Formula  Symmetry  Theory  Formation energy [eV/atom]
V11Mo  Immm  PET-MAD-S 1.6 (machine-learned potential)  -0.04